| compound | symmetry | theory | bulk modulus B [GPa] | experiment |
|---|---|---|---|---|
| Ba2CaCu2HgO6 | P4/mmm | DFT (r2SCAN) | 88 | Ba2CaCu2HgO6 (Hg-1212, P4/mmm): bulk modulus 84 GPa (optimally doped) |
| Fe₄NbTi₅ | P4/mmm, No. 123 | DFT (r2SCAN) | 187 | - |
| YSbSe3 | P21/m | DFT (r2SCAN) | 22 | - |
| InAg₁₄Li | I4/mmm, No. 139 | DFT (r2SCAN) | 94 | - |